DFT results

With mBEEF, we obtain for Bi(Ti) (site 6 of 7) in Ti₇HfC₄N₄ (space group R3m, No. 160) (4.76% Bi doping) a near-Fermi-level density of states (DOS, window half-width ≈ 0.4 eV) of 0.282 states/eV per atom.
With DFT-HSE06, we obtain for neutral Bᵢ in Pb₂Ag₅O₆ (space group P3̄1m, No. 162) (supercell of 26 atoms) a near-Fermi-level density of states (DOS, window half-width ≈ 0.4 eV) of 0.045 states/eV per atom.
Calculations on Zr2IrGa3 (space group R-3m) with DFT-PBEsol yield a near-Fermi-level density of states (DOS, window half-width ≈ 0.4 eV) of 0.678 states/eV per atom.
With DFT-r2SCAN, we obtain for a neutral Zr vacancy (14-fold site) in Zr6RhAs2 (space group P31m) (27-atom cell) a near-Fermi-level density of states (DOS, window half-width ≈ 0.4 eV) of 0.759 states/eV per atom.
With AM05, we obtain for In₂Cu₄TiMg (space group P4/mmm, No. 123) a near-Fermi-level density of states (DOS, window half-width ≈ 0.4 eV) of 0.352 states/eV per atom.
With r²SCAN+rVV10, we obtain for CrTi₃N₄ (space group Pmmm, No. 47) a near-Fermi-level density of states (DOS, window half-width ≈ 0.4 eV) of 0.400 states/eV per atom, a spin polarization near EF of 4.98 % and a largest on-site spin moment of 2.347 Bohr magnetons.
With DFT-HSE06, we obtain for Cd(Ga) in Ga₄Pt₅Ba₂ (space group Fmmm, No. 69) (1 of 12 replaced) a near-Fermi-level density of states (DOS, window half-width ≈ 0.4 eV) of 0.299 states/eV per atom.
With DFT-HSE06, we obtain for neutral V(Sn) in SnAu₂Mg₄ (space group R3̄m, No. 166) (supercell of 28 atoms) a near-Fermi-level density of states (DOS, window half-width ≈ 0.4 eV) of 0.306 states/eV per atom.
With r²SCAN+D3(BJ)-ATM, we obtain for neutral V(Sn) (site 4 of 8) in Sn₈InCu₄Au₃ (space group P3m1, No. 156) (supercell of 48 atoms) a near-Fermi-level density of states (DOS, window half-width ≈ 0.4 eV) of 0.389 states/eV per atom.
With GFN1-xTB (tight binding), we obtain for a neutral Si vacancy (site 9 of 15) in SnSi15 (space group P3m1) (64-atom cell) a near-Fermi-level density of states (DOS, window half-width ≈ 0.4 eV) of 0.159 states/eV per atom.
Calculations on La(Ca) in Ni₃NbCa₂As₄ (space group C222, No. 21) (1 of 6 replaced) with DFT-HSE06 yield a near-Fermi-level density of states (DOS, window half-width ≈ 0.4 eV) of 0.362 states/eV per atom.
Calculations on Mn(Ti) in In₂ZnTi (space group P4/mmm, No. 123) (25% Mn doping) with DFT-HSE06 (remark: doubtful: the cells may be in different spin or electronic states, so their differences needn't come from the stated change) yield a near-Fermi-level density of states (DOS, window half-width ≈ 0.4 eV) of 0.293 states/eV per atom.
With DFT-PBEsol, we obtain for a neutral C vacancy in Hf4Cr2CN5 (space group P-3m1) (48-atom cell) a near-Fermi-level density of states (DOS, window half-width ≈ 0.4 eV) of 0.345 states/eV per atom, a spin polarization near EF of 7.12 %, a total spin moment per cell of 18.73 Bohr magnetons and a largest on-site spin moment of 2.123 Bohr magnetons.
Calculations on neutral V(Al) (site 4 of 5) in Al₇AgLa₂ (space group P4mm, No. 99) (supercell of 40 atoms) with SCAN+rVV10 yield a near-Fermi-level density of states (DOS, window half-width ≈ 0.4 eV) of 0.325 states/eV per atom.
With DFT-HSE06, we obtain for Al(Mg) in PdPt₆Mg (space group Fm3̄m, No. 225) (1 of 4 replaced) a near-Fermi-level density of states (DOS, window half-width ≈ 0.4 eV) of 0.733 states/eV per atom.
With TPSS, we obtain for Ge15C (space group P1) a near-Fermi-level density of states (DOS, window half-width ≈ 0.4 eV) of 0.076 states/eV per atom.
Calculations on a neutral Ba vacancy (site 2 of 2) in Ba3Sc2NbO9 (space group P-3m1) (30-atom cell) with HSEsol+SOC yield a near-Fermi-level density of states (DOS, window half-width ≈ 0.4 eV) of 0.506 states/eV per atom.
Calculations on Os(Fe) (13-fold site) in ε-Al₈Fe₅ (1 of 10 replaced) with DFT-HSE06 yield a near-Fermi-level density of states (DOS, window half-width ≈ 0.4 eV) of 0.281 states/eV per atom, a spin polarization near EF of -4.66 % and a largest on-site spin moment of 2.832 Bohr magnetons.
With DFT-r2SCAN, we obtain for Al₃Zn₄AgY₂ (space group P4̄m2, No. 115) (remark: doubtful) a near-Fermi-level density of states (DOS, window half-width ≈ 0.4 eV) of 0.355 states/eV per atom.
With HSE03, we obtain for Hf(Ag) (site 1 of 2) in 4H-Ag (1 of 36 replaced) a near-Fermi-level density of states (DOS, window half-width ≈ 0.4 eV) of 0.273 states/eV per atom.
With DFT-PBEsol, we obtain for neutral Cᵢ in NiZr₄Ge (space group I422, No. 97) (supercell of 24 atoms) a near-Fermi-level density of states (DOS, window half-width ≈ 0.4 eV) of 0.991 states/eV per atom.
With DFT-r2SCAN, we obtain for AlAg₆Mg₅ (space group C2/m, No. 12) a near-Fermi-level density of states (DOS, window half-width ≈ 0.4 eV) of 0.254 states/eV per atom.
With DFT-r2SCAN, we obtain for PbCo₂Mn (space group Fm3̄m, No. 225) a near-Fermi-level density of states (DOS, window half-width ≈ 0.4 eV) of 0.700 states/eV per atom, a spin polarization near EF of -27.14 % and a largest on-site spin moment of 3.590 Bohr magnetons.
With DFT (LDA), we obtain for a bismuth-for-aluminum substitution in D03 Cu$_{3}$Al (1 in 8) a near-Fermi-level density of states (DOS, window half-width ≈ 0.4 eV) of 0.275 states/eV per atom.
Calculations on Zn(Mg) in InLaMg₂Si (space group I4mm, No. 107) (1 of 10 replaced) with vdW-DF-cx yield a near-Fermi-level density of states (DOS, window half-width ≈ 0.4 eV) of 0.475 states/eV per atom.
Calculations on Zn(Al) (12-fold site) in Al₅CoY (space group P4/mmm, No. 123) (1 of 20 replaced) with TM (remark: doubtful: the k-mesh, or the interpolation on it, may be too coarse) yield a near-Fermi-level density of states (DOS, window half-width ≈ 0.4 eV) of 0.303 states/eV per atom.
With DFT-PBEsol, we obtain for neutral V(Co) (next to 8 Co and 4 Ir) in Co₆IrTa (space group P4/mmm, No. 123) (supercell of 32 atoms) a near-Fermi-level density of states (DOS, window half-width ≈ 0.4 eV) of 1.410 states/eV per atom, a spin polarization near EF of -0.81 %, a total spin moment per cell of 13.58 Bohr magnetons and a largest on-site spin moment of 0.800 Bohr magnetons.
Calculations on TaNb₃C₃ (space group Cmcm, No. 63) with MS0 yield a near-Fermi-level density of states (DOS, window half-width ≈ 0.4 eV) of 0.437 states/eV per atom.
Calculations on a neutral Pt vacancy in PtIn6 (space group P4/mmm) (28-atom cell) with DFT (LDA) yield a near-Fermi-level density of states (DOS, window half-width ≈ 0.4 eV) of 0.477 states/eV per atom.
With r²SCAN-L, we obtain for Ti(Hf) in Al₅NiHf (space group P4/mmm, No. 123) (1 of 4 replaced) a near-Fermi-level density of states (DOS, window half-width ≈ 0.4 eV) of 0.393 states/eV per atom.
Calculations on neutral V(Hf) (site 2 of 2) in Hf₃Si (space group I4/mmm, No. 139) (supercell of 36 atoms) with DFT-HSE06 yield a near-Fermi-level density of states (DOS, window half-width ≈ 0.4 eV) of 0.582 states/eV per atom.
With DFT-PBEsol, we obtain for Ga(Al) in AlCu₂CaS₄ (space group I4̄2m, No. 121) (1 of 4 replaced) a near-Fermi-level density of states (DOS, window half-width ≈ 0.4 eV) of 0.326 states/eV per atom.